First-principles data

wurtzite gallium(III) nitride (space group P6₃mc, hexagonal), Ca_Ga–Fᵢ center, charge -1, spin 1/2, about C1 symmetry by r²SCAN on HSE06 geometries -> net spin on all the Ca atoms 0.03 electrons, net spin on all the F atoms 0.04 electrons, net spin on all the Ga atoms -0.01 electrons, net spin on all the N atoms 0.94 electrons